tetragonal perovskite strontium zirconium oxide was studied in DFT-PBEsol, where its formation energy equals -3.38 eV per atom. When SrZrO3 (Pnma) is measured, the formation enthalpy is -1778.2 kJ/mol (298 K).